Calculated properties

With r²SCAN on r²SCAN+rVV10 geometries, we obtain for a surface Ir atom (bonded to 9 Ir, and to Al of the adsorbate; level with the adsorbate-free surface's top heavy atom) beside intact adsorbed AlCl3 on clean Ir(111) (0.98 nm⁻² coverage) an Ir Bader charge (ground state) of -0.66 e and a Bader charge on Ir in the core-hole state, including the charge of the hole of -0.76 e.